We ran hybrid DFT (HSE06) on CaTiF5 (P21/c) and found that its calculated minimum direct band gap is 3.31 eV.

When Bi₁₂NiO₂₀ (C2) is calculated with r2SCAN+U, the number of electrons in occupied 6s states per Bi atom is 1.7, the centroid of the occupied Bi 6s PDOS (E_VBM = 0) is -8.34 eV, the number of electrons in occupied 6p states per Bi atom is 1.4, the centroid of the occupied Bi 6p PDOS (E_VBM = 0) is -3.55 eV, the number of electrons in occupied 3d states per Ni atom is 7.9 and the centroid of the occupied Ni 3d PDOS (E_VBM = 0) is -4.37 eV.

When C9H11ClN4 (P-1) is calculated with r2SCAN+rVV10, the bulk modulus K is 11 GPa.

When Mn2InTaO6 (R3) is calculated with r2SCAN+U, the B/G is 2.46, the longitudinal speed of sound is 6.23 km/s, the shear sound velocity is 3.20 km/s, the vm is 3.58 km/s, the Debye temperature θD is 466 K and the minimum phonon thermal conductivity is 1.3 W m-1 K-1.

We ran hybrid DFT (HSE06) on KV(CO₃)₂ (P1̄) and found that its calculated band gap is 3.2 eV.

When YFe₄Si (Cmmm) is calculated with DFT (r2SCAN), the mean atomic volume is 15 Å^3/atom.

We ran DFT (r2SCAN) on CaThV₂O₈ (I4̄m2) and found that its mean atomic volume is 14 Å^3/atom.

We ran DFT (r2SCAN) on BaPd₄Ga₆ (P6̄m2) and found that its volume-normalised absorption cross-section of a small spherical particle in water over 400–700 nm is 22 μm²/μm³ and its volume-normalised absorption cross-section of a small spherical particle in water over 700–1350 nm is 3.4 μm²/μm³.

When C12H28N6NiS2 (P-1) is calculated with r2SCAN+rVV10, the NN N–H separation is 1.02 angstrom, the NN H–C separation is 1.09 angstrom, the NN N–C separation is 1.18 angstrom, the NN C–S separation is 1.63 angstrom and the NN N–Ni separation is 2.01 angstrom.

When TaMn₂Ni₉ (P4/mmm) is calculated with DFT (r2SCAN), the mean Bader basin volume V_Bader of Ta is 12.2 Å^3, the mean Bader basin volume V_Bader of Mn is 10.2 Å^3 and the mean Bader basin volume V_Bader of Ni is 11.7 Å^3.

When BaAg₂SnSe₂S₂ (C2) is calculated with r2SCAN+rVV10, the C44 is 18.7 GPa, the C55 is 20.5 GPa, the C66 is 15.9 GPa, the C15 is -9.8 GPa, the C25 is -7.9 GPa and the C35 is -11.0 GPa.

We ran r2SCAN+rVV10 on Ba12Pt5Ag (C2/m) and found that its bulk modulus K is 15 GPa.

When UNb3O10 (Fddd) is calculated with r2SCAN+U, the NN Nb–O separation is 1.83 angstrom and the NN U–O separation is 1.87 angstrom.

When KLiHgS₂ (I4̄m2) is calculated with r2SCAN+SOC, the magnitude of the valence-band spin splitting is 0.00 meV, the spin splitting ΔCB is 0.00 meV and the conduction-band spin-splitting constant α is 0.09 eV Å.

We ran DFT (r2SCAN) on Tl6RuF12 (P-1) and found that its VBM offset between the two spin channels is 0.44 eV and its E_CBM(opposite spin) − E_CBM is 0.67 eV.

We ran DFT (r2SCAN) on RbEr2Cu3Se5 (Cmcm) and found that its formation enthalpy is -1.3 eV atom⁻¹.

We ran r2SCAN+U on Na₂NiO₂ (Cmc2₁) and found that its electron effective mass for density of states calculations is 11 mₑ, its NC (300 K) is 9.3e+20 cm⁻³, its spacing of the two lowest CBs is 0.00 eV, its effective mass of holes is 3.6 mₑ, its mh* (DOS) is 14 mₑ and its VB effective density of states at 300 K is 1.4e+21 cm⁻³.

We ran DFT (r2SCAN) on Ni₅RhIn₃Sn₃ (Pmm2) and found that its number of electrons in occupied 5p states per In atom is 2.3, its centre of gravity of the occupied In 5p states with respect to the Fermi energy is -3.68 eV, its number of electrons in occupied 5s states per Sn atom is 1.5, its centre of gravity of the occupied Sn 5s states with respect to the Fermi energy is -7.85 eV, its number of electrons in occupied 5p states per Sn atom is 2.6 and its centre of gravity of the occupied Sn 5p states with respect to the Fermi energy is -3.72 eV.

We ran r2SCAN+rVV10 on potassium hexabromoiridate (K₂IrBr₆) (C2/m) and found that its μ_0M_s is 0.045 T and its spin polarisation P(EF) is -99 %.

We ran DFT (r2SCAN) on HfFeRhSn (F4̄3m) and found that its Fermi-level DOS projected onto Hf 5d orbitals (per eV per Hf atom) is 0.27, its Fermi-level DOS projected onto Fe 3d orbitals (per eV per Fe atom) is 0.65, its Fermi-level DOS projected onto Rh 4d orbitals (per eV per Rh atom) is 0.25, its Fermi-level DOS projected onto Sn 5s orbitals (per eV per Sn atom) is 0.013 and its Fermi-level DOS projected onto Sn 5p orbitals (per eV per Sn atom) is 0.13.

We ran r2SCAN+rVV10 on C₁₆H₁₄N₄ (P1̄) and found that its mean Bader basin volume V_Bader of C is 10.4 Å^3, its mean Bader basin volume V_Bader of H is 5.9 Å^3 and its mean Bader basin volume V_Bader of N is 14.9 Å^3.

When K₅AuSb₂ (R3̄m) is calculated with r2SCAN+SOC, the magnitude of the valence-band spin splitting is 0.00 meV, the coefficient α of the SOC-induced valence-band spin splitting is 0.00 eV Å, the spin splitting ΔCB is 0.00 meV and the conduction-band spin-splitting constant α is 0.00 eV Å.

When La₄Zn₃Sb₈ (I4̄2m) is calculated with r2SCAN+rVV10, the number of electrons in occupied 5d states per La atom is 2.2, the centre of gravity of the occupied La 5d states with respect to the Fermi energy is -3.14 eV, the number of electrons in occupied 4f states per La atom is 0.2, the centre of gravity of the occupied La 4f states with respect to the Fermi energy is -1.87 eV, the number of electrons in occupied 3d states per Zn atom is 10 and the centre of gravity of the occupied Zn 3d states with respect to the Fermi energy is -8.27 eV.

When AuSnF (C2) is calculated with DFT (r2SCAN), the Vzz(F) is 7.42 ×10²¹ V/m² and the EFG asymmetry parameter η at the F site is 0.79.

We ran DFT (r2SCAN) on La₂AlCrS₆ (P2₁/c) and found that its calculated minimum direct band gap is 1.23 eV.

When RaZnH₄ (Pnma) is calculated with DFT (r2SCAN), the mean atomic volume is 15 Å^3/atom.

We ran DFT (r2SCAN) on MgV₂Ru₃ (P4/mmm) and found that its real part of the dielectric constant at a wavelength of 633 nm is 13 and its optical dielectric constant (imaginary part, 633 nm) is 53.

When C₇H₁₃NO₂S₂ (P2₁) is calculated with r2SCAN+rVV10 shifted to the HSE06 gap, the optical absorption edge at 1 μm⁻¹ (direct transitions only) is 5.66 eV, the calculated onset energy in excess of the band gap Eg is 0.30 eV, the optical absorption edge at 10 μm⁻¹ (direct transitions only) is 6.83 eV, the direct absorption coefficient at 589 nm is 0.00 per μm and the ideal PCE at 0.5 μm absorber thickness (direct transitions only) is 0.0 %.

We ran DFT (r2SCAN) on MnCo₃Al₂ (P4/mmm) and found that its bulk modulus K is 184 GPa.

When Ca4Sb2S (I4/mmm) is calculated with r2SCAN+rVV10, the E_hull is 96 meV atom⁻¹, the energy of cohesion is 3.99 eV atom⁻¹, the ρ is 3.38 g/cc and the formation energy E_f calculated with spin–orbit coupling (SOC) is -1.483 eV atom⁻¹.

We ran DFT (r2SCAN) on Ag3BiCd2O6 (C2/m) and found that its number of electrons in occupied 4d states per Cd atom is 9.9, its centre of gravity of the occupied Cd 4d states with respect to the Fermi energy is -6.91 eV, its number of electrons in occupied 2p states per O atom is 5.1 and its centre of gravity of the occupied O 2p states with respect to the Fermi energy is -3.08 eV.

We ran DFT (r2SCAN) on Sr₃Ge₅ (Cmcm) and found that its ε″ (interband, 3 eV) is 15 and its ε″ (interband, 5 eV) is 7.3.